{"compound": "HfCp(NMe2)3 adsorbed on bare TiN(111), ending in Ti", "system": "molecularly adsorbed at 0.68 per nm²", "method": "vdW-DF2", "remark": "partly dissociated, with a bond stretched by over 18%; may include a change of the slab's magnetic state; at best metastable, as a reacted form is lower in r2SCAN+rVV10", "shortest bond from adsorbate Hf to surface Ti [Å]": 3.03}